reaction Ir(C2H4)2(acac)* → Ir(CH3C(O)CC(CH3)O)(C2H4)2* + H* on Ir(111) precovered with 2.5 acac per nm², 1.61 nm² cell, acac: acetylacetonate by harmonic transition-state theory on r2SCAN+rVV10//rev-vdW-DF2 (remark: the same calculation in rev-vdW-DF2 missed its lab check on clean surfaces' barriers; the barrier may be far too high, as the path may not begin at the reactant's lowest pose; may be too fast, as any rise to the separated fragments isn't counted) → log10 of the forward rate constant in s⁻¹ at 200 °C 3.1, log10 of the forward rate constant in s⁻¹ at 300 °C 4.1, log10 of the forward rate constant in s⁻¹ at 400 °C 4.8
H2O* → OH* + H* on Cp-precovered Rh(111) (1.9 Cp/nm²), 1.57 nm² cell by harmonic transition-state theory on RPBE//rev-vdW-DF2 → log10 of the forward rate constant in s⁻¹ at 200 °C 2.4, log10 of the forward rate constant in s⁻¹ at 300 °C 4.0, log10 of the forward rate constant in s⁻¹ at 400 °C 5.1, log10 of the reverse rate constant in s⁻¹ at 300 °C, per site at unit coverages 7.6, common logarithm of the reaction probability per surface collision from the gas phase at 300 °C, layer blocking not included -9.4